the Σ9 (221)[1-10] symmetric tilt GB in fcc Cu with substitutional Te (uniaxial tensile strain along the GB normal at 0 K with fixed transverse dimensions, one tellurium atom per 0.39 nm² of GB, bicrystal of 80 sites, 5.1 Å wide at its narrowest, 12 Å between GBs) was studied in r²SCAN (remark: not checked against measurements), where its last normal stress before it first gives way equals 8.8 GPa.